Computed values

| formula | space group | system | functional | remark | surface energy [J m⁻²] |
|---|---|---|---|---|---|
| TiSbTe(110) slab | P4/nmm, #129 | - | r2SCAN | - | 0.20 |
| CuHg$_2$Cd$_8$MoTe$_8$Se$_4$(001) slab | Cm, #8 | - | r2SCAN+rVV10 | may be polar | 0.44 |
| MgBeS$_2$(110) slab | Pna2$_1$, #33 | - | r2SCAN | - | 0.55 |
| SrBiAlTiO$_6$(10$\bar{1}$0) slab | R3, #146 | - | r2SCAN | - | 1.27 |
| KAuTe(11$\bar{2}$0) slab | P6$_3$/mmc, #194 | - | r2SCAN | - | 0.27 |
| Zr3Ti3W4Te3Se13S4 | P3 | (0001) surface | r2SCAN | - | 0.03 |
| Ni$_3$Ga$_2$Al(20$\bar{2}$1) slab | P6/mmm, #191 | spin polarisation off | r2SCAN | - | 1.80 |
| pyrochlore samarium zirconate(111) slab | - | - | r2SCAN | may be polar | 1.66 |